Q: What does r2SCAN molecular dynamics give for the recoil ejection of F from the surface of hydroxylated monoclinic HfO2(001), with 7.6 bridging OH per nm², then modified (added HF: 0.9 per nm²) (T = 0 K, cell area A = 1.06 nm², E_recoil = 8.409 eV, outward and ⊥ surface, F bound to 1 surface Hf, height −0.08 Å relative to the topmost atom, single trajectory) (remark: the fragment may still share charge with the slab where its flight was stopped)?
A: The local moment μ_F (within atomic spheres, t = 5.95 fs) is 0.00 μ_B, the local moment μ_F (within atomic spheres, t = 12.42 fs) is 0.00 μ_B, the local moment μ_F (within atomic spheres, t = 18.31 fs) is 0.00 μ_B, the local moment μ_F (within atomic spheres, t = 25.99 fs) is 0.00 μ_B, the local moment μ_F (within atomic spheres, t = 34.31 fs) is 0.00 μ_B and the local moment μ_F (within atomic spheres, t = 41.67 fs) is 0.00 μ_B.